Computed values

According to Ziman's formula (on r²SCAN's electron-phonon coupling, with PBEsol's spin-orbit correction), dihafnium nitride (Pnnm, no. 58) has a r2SCAN phonon-limited temperature coefficient of resistivity α at room temperature with any correction for spin-orbit coupling of 0.405 % per K.

At the Ziman's formula (on r²SCAN's electron-phonon coupling, with PBEsol's spin-orbit correction) level, Hf2GeC (P63/mmc) shows a r2SCAN phonon-limited temperature coefficient of resistivity α at room temperature with any correction for spin-orbit coupling of 0.363 % per K.

At the Ziman's formula (on r²SCAN's electron-phonon coupling, with PBEsol's spin-orbit correction) level, Ta₄N₅ (I4/m, no. 87) shows a r2SCAN phonon-limited temperature coefficient of resistivity α at room temperature with any correction for spin-orbit coupling of 0.360 % per K.

At the Ziman's formula (on r²SCAN's electron-phonon coupling, with PBEsol's spin-orbit correction) level, Zr₆PtSb₂ (P6̄2m, no. 189) shows a r2SCAN phonon-limited temperature coefficient of resistivity α at room temperature with any correction for spin-orbit coupling of 0.356 % per K.

At the Ziman's formula (on r²SCAN's electron-phonon coupling, with PBEsol's spin-orbit correction) level, HfTi₃N₄ (Cmmm, no. 65) shows a r2SCAN phonon-limited temperature coefficient of resistivity α at room temperature with any correction for spin-orbit coupling of 0.417 % per K.

According to Ziman's formula (on r²SCAN's electron-phonon coupling, with PBEsol's spin-orbit correction), A15 Zr₃Au has a r2SCAN phonon-limited temperature coefficient of resistivity α at room temperature with any correction for spin-orbit coupling of 0.355 % per K.

At the Ziman's formula (on r²SCAN's electron-phonon coupling, with PBEsol's spin-orbit correction) level, La₄GeTe₃ (I4/mmm, no. 139) (spin-orbit: if heavy) shows a r2SCAN phonon-limited temperature coefficient of resistivity α at room temperature with any correction for spin-orbit coupling of 0.347 % per K.

At the Ziman's formula (on r²SCAN's electron-phonon coupling, with PBEsol's spin-orbit correction) level, Ta₄Ni₂N (Fd3̄m, no. 227) shows a r2SCAN phonon-limited temperature coefficient of resistivity α at room temperature with any correction for spin-orbit coupling of 0.367 % per K.

According to Ziman's formula (on r²SCAN's electron-phonon coupling, with PBEsol's spin-orbit correction), Ag2CuAsTe4 (I-42m) has a r2SCAN phonon-limited temperature coefficient of resistivity α at room temperature with any correction for spin-orbit coupling of 0.341 % per K.

According to Ziman's formula (on r²SCAN's electron-phonon coupling, with PBEsol's spin-orbit correction), Ta4GaC2 (Cmcm) has a r2SCAN phonon-limited temperature coefficient of resistivity α at room temperature with any correction for spin-orbit coupling of 0.389 % per K.

According to Ziman's formula (on r²SCAN's electron-phonon coupling, with PBEsol's spin-orbit correction), Ta₄MoC₄ (P3m1, no. 156) (spin-orbit: if heavy) has a r2SCAN phonon-limited temperature coefficient of resistivity α at room temperature with any correction for spin-orbit coupling of 0.401 % per K.

At the Ziman's formula (on r²SCAN's electron-phonon coupling, with PBEsol's spin-orbit correction) level, Sc₄SbTe₄ (C2/m, no. 12) shows a r2SCAN phonon-limited temperature coefficient of resistivity α at room temperature with any correction for spin-orbit coupling of 0.363 % per K.

At the Ziman's formula (on r²SCAN's electron-phonon coupling, with PBEsol's spin-orbit correction) level, PtSbTe (P2₁3, no. 198) shows a r2SCAN phonon-limited temperature coefficient of resistivity α at room temperature with any correction for spin-orbit coupling of 0.345 % per K.

According to Ziman's formula (on r²SCAN's electron-phonon coupling, with PBEsol's spin-orbit correction), Zr₂SiAsPo₂ (P4̄m2, no. 115) has a r2SCAN phonon-limited temperature coefficient of resistivity α at room temperature with any correction for spin-orbit coupling of 0.377 % per K.

At the Ziman's formula (on r²SCAN's electron-phonon coupling, with PBEsol's spin-orbit correction) level, Sr₂Pt₃ (Cmce, no. 64) shows a r2SCAN phonon-limited temperature coefficient of resistivity α at room temperature with any correction for spin-orbit coupling of 0.343 % per K.

According to Ziman's formula (on r²SCAN's electron-phonon coupling, with PBEsol's spin-orbit correction), La₂Th₃ (R3̄m, no. 166) has a r2SCAN phonon-limited temperature coefficient of resistivity α at room temperature with any correction for spin-orbit coupling of 0.338 % per K.

According to Ziman's formula (on r²SCAN's electron-phonon coupling, with PBEsol's spin-orbit correction), rutile iridium(IV) oxide has a r2SCAN phonon-limited temperature coefficient of resistivity α at room temperature with any correction for spin-orbit coupling of 0.562 % per K.

According to Ziman's formula (on r²SCAN's electron-phonon coupling, with PBEsol's spin-orbit correction), Pd₂PtAg (Pmmm, no. 47) (spin-orbit: if heavy) has a r2SCAN phonon-limited temperature coefficient of resistivity α at room temperature with any correction for spin-orbit coupling of 0.351 % per K.

According to Ziman's formula (on r²SCAN's electron-phonon coupling, with PBEsol's spin-orbit correction), LaGeBi (Cmcm, no. 63) has a r2SCAN phonon-limited temperature coefficient of resistivity α at room temperature with any correction for spin-orbit coupling of 0.346 % per K.

At the Ziman's formula (on r²SCAN's electron-phonon coupling, with PBEsol's spin-orbit correction) level, LuGa3 (Pm-3m) shows a r2SCAN phonon-limited temperature coefficient of resistivity α at room temperature with any correction for spin-orbit coupling of 0.351 % per K.

At the Ziman's formula (on r²SCAN's electron-phonon coupling, with PBEsol's spin-orbit correction) level, TiTaN (P4/nmm, no. 129) (spin-orbit: if heavy) shows a r2SCAN phonon-limited temperature coefficient of resistivity α at room temperature with any correction for spin-orbit coupling of 0.415 % per K.

According to Ziman's formula (on r²SCAN's electron-phonon coupling, with PBEsol's spin-orbit correction), CaLaSn₂ (Amm2, no. 38) has a r2SCAN phonon-limited temperature coefficient of resistivity α at room temperature with any correction for spin-orbit coupling of 0.348 % per K.

According to Ziman's formula (on r²SCAN's electron-phonon coupling, with PBEsol's spin-orbit correction), Ti₆Sn₂P (P6̄2m, no. 189) has a r2SCAN phonon-limited temperature coefficient of resistivity α at room temperature with any correction for spin-orbit coupling of 0.386 % per K.